PBEsol run on rhombohedral Zr2WVC4 (R-3m) finished: density of states within about 0.2 eV of the Fermi level = 0.382 states/eV per atom